formula  space group  functional  result
Cu2GeTe2S  Imm2  Boltzmann equation in r2SCAN+rVV10  share of the lattice thermal conductivity that is tunnelling between modes at 300 K by the Boltzmann equation in r2SCAN 2.59 %; mean width of the phonons, as a share of their frequency, at 300 K by the Boltzmann equation in r2SCAN 3.44 %
InAlSb2  P-4m2  Boltzmann equation in r2SCAN+rVV10  share of the lattice thermal conductivity that is tunnelling between modes at 300 K by the Boltzmann equation in r2SCAN 0.28 %; ratio of the best direction's lattice thermal conductivity to the worst's at 300 K by the Boltzmann equation in r2SCAN 1.26; lattice thermal conductivity in its worst direction at 300 K by the Boltzmann equation in r2SCAN 13.75 W/(m K); mean width of the phonons, as a share of their frequency, in r2SCAN with dispersion forces at 300 K 0.6 %; mean lattice thermal conductivity at 300 K by the Boltzmann equation in r2SCAN 16.18 W/(m K)
LuInO3  P63cm  Boltzmann equation in r2SCAN  share of the lattice thermal conductivity that is tunnelling between modes at 300 K by the Boltzmann equation in r2SCAN 5.05 %; ratio of the best direction's lattice thermal conductivity to the worst's at 300 K by the Boltzmann equation in r2SCAN 1.21; lattice thermal conductivity in its worst direction at 300 K by the Boltzmann equation in r2SCAN 8.84 W/(m K); mean width of the phonons, as a share of their frequency, at 300 K by the Boltzmann equation in r2SCAN 2.06 %; mean lattice thermal conductivity in r2SCAN at 300 K 9.5 W/(m K)
Lu4Zr3O12  P-1  Boltzmann equation in r2SCAN  share of the lattice thermal conductivity that is tunnelling between modes at 300 K by the Boltzmann equation in r2SCAN 9.94 %; ratio of the best direction's lattice thermal conductivity to the worst's at 300 K by the Boltzmann equation in r2SCAN 1.37; lattice thermal conductivity in r2SCAN at 300 K in the worst direction 4.13 W/(m K); mean width of the phonons, as a share of their frequency, at 300 K by the Boltzmann equation in r2SCAN 2.43 %; mean lattice thermal conductivity at 300 K by the Boltzmann equation in r2SCAN 4.91 W/(m K)
InGa2N3  Cmc21  Boltzmann equation in r2SCAN  share of the lattice thermal conductivity that is tunnelling between modes at 300 K by the Boltzmann equation in r2SCAN 0.18 %; ratio of the best direction's lattice thermal conductivity to the worst's at 300 K by the Boltzmann equation in r2SCAN 1.10; lattice thermal conductivity in its worst direction at 300 K by the Boltzmann equation in r2SCAN 62.91 W/(m K); mean width of the phonons, as a share of their frequency, at 300 K by the Boltzmann equation in r2SCAN 0.26 %; mean lattice thermal conductivity in r2SCAN at 300 K 66.4 W/(m K)
Sr5Ga6O14  P21/c  Boltzmann equation in r2SCAN  share of the lattice thermal conductivity that is tunnelling between modes at 300 K by the Boltzmann equation in r2SCAN 38.61 %; ratio of the lattice thermal conductivity in r2SCAN at 300 K in the best direction to that in the worst 1.52; lattice thermal conductivity in r2SCAN at 300 K in the worst direction 1.11 W/(m K); mean width of the phonons, as a share of their frequency, in r2SCAN at 300 K 3.2 %
HfVO4  C2/m  Boltzmann equation in r2SCAN  share of the lattice thermal conductivity that is tunnelling between modes at 300 K by the Boltzmann equation in r2SCAN 4.93 %; mean width of the phonons, as a share of their frequency, at 300 K by the Boltzmann equation in r2SCAN 2.40 %
chalcopyrite BeSnAs2  -  Boltzmann equation in r2SCAN+rVV10  share of the lattice thermal conductivity that is tunnelling between modes at 300 K by the Boltzmann equation in r2SCAN 0.43 %; ratio of the best direction's lattice thermal conductivity to the worst's at 300 K by the Boltzmann equation in r2SCAN 1.16; lattice thermal conductivity in its worst direction at 300 K by the Boltzmann equation in r2SCAN 22.78 W/(m K); mean width of the phonons, as a share of their frequency, at 300 K by the Boltzmann equation in r2SCAN 0.28 %; mean lattice thermal conductivity at 300 K by the Boltzmann equation in r2SCAN 25.15 W/(m K)
SrZrSe3  Pnma  Boltzmann equation in r2SCAN  share of the lattice thermal conductivity that is tunnelling between modes at 300 K by the Boltzmann equation in r2SCAN 15.58 %; ratio of the best direction's lattice thermal conductivity to the worst's at 300 K by the Boltzmann equation in r2SCAN 2.97; lattice thermal conductivity in r2SCAN at 300 K in the worst direction 0.84 W/(m K); mean width of the phonons, as a share of their frequency, at 300 K by the Boltzmann equation in r2SCAN 2.64 %; mean lattice thermal conductivity at 300 K by the Boltzmann equation in r2SCAN 1.43 W/(m K)
Ca4Fe9O17  C2  Boltzmann equation in r2SCAN+rVV10  share of the lattice thermal conductivity that is tunnelling between modes at 300 K by the Boltzmann equation in r2SCAN 15.20 %; mean width of the phonons, as a share of their frequency, at 300 K by the Boltzmann equation in r2SCAN 2.41 %
AgGe3Te4  Pm  Boltzmann equation in r2SCAN  share of the lattice thermal conductivity that is tunnelling between modes at 300 K by the Boltzmann equation in r2SCAN 28.00 %; mean width of the phonons, as a share of their frequency, in r2SCAN at 300 K 4.9 %
ScIn3S6  R3  Boltzmann equation in r2SCAN+rVV10  share of the lattice thermal conductivity that is tunnelling between modes at 300 K by the Boltzmann equation in r2SCAN 7.92 %; ratio of the best direction's lattice thermal conductivity to the worst's at 300 K by the Boltzmann equation in r2SCAN 1.19; lattice thermal conductivity in its worst direction at 300 K by the Boltzmann equation in r2SCAN 2.83 W/(m K); mean width of the phonons, as a share of their frequency, at 300 K by the Boltzmann equation in r2SCAN 2.83 %; mean lattice thermal conductivity at 300 K by the Boltzmann equation in r2SCAN 3.00 W/(m K)